crystal & symmetry & case & expt. & theory & remark & result \\
\hline
c-elemental silicon & - & - & bulk modulus = 102 GPa (diamond structure, single crystal) & DFT (r2SCAN) & - & compression modulus 97 GPa \\
PtNiSi2 & Pmn2_1 & - & - & DFT (PBE) & - & unit-cell edge length a 3.524 Å; lattice parameter b 5.402 Å; c-axis length 5.836 Å; density ρ 9.267 g/cm^3; average distance from each atom to its closest neighbor 2.366 Å; shortest interatomic distance d_min 2.361 Å \\
CdMnSSe & R3m & (11-20) surface, 3.8 Å film & - & DFT (LDA) & not the ground state & magnetic moment per atom 1.25 μ_B/atom \\
Au2P3TeI2 & Pm & - & - & DFT (PBEsol) & - & calculated electronic band gap 0.00 eV \\
Rh2O3(II)-type diindium trioxide & - & (0 1 0) surface plane, film thickness 8.4 Å & - & MACE-MPA-0+D3(BJ) (machine-learned potential) & - & surface energy per unit area 1.60 J m-2 \\
MgCdSSe & P3m1 & - & - & HSE06@PBE & - & calculated electronic band gap 2.61 eV \\
In4PAs2Sb & R3m & neutral arsenic vacancy (site 2 of 2), 32-atom supercell & - & DFT (PBE) & - & average outward breathing displacement of the defect's nearest neighbours -0.221 Å; largest atomic shift in the host crystal 0.463 Å \\
AuCuSn2 & Imm2 & (010) surface, 5.3 Å film & - & DFT (r2SCAN) & - & density of states within about 0.2 eV of the Fermi energy 0.579 states/eV per atom \\